Computed values

| Compound | Space group | Case | Functional | Remark | Binding energy of interstitial nitrogen to the vacancy excluding ZPE (positive for attraction) [eV] | E_bind(N_i–vacancy) incl. ZPE (attraction positive) [eV] |
|---|---|---|---|---|---|---|
| ditantalum carbide | P3̄m1 | N trapped at a vacancy of Ta, N environment: 5 Ta + 1 C, off-lattice host C | r2SCAN meta-GGA | not checked against measurements | 1.26 | 1.26 |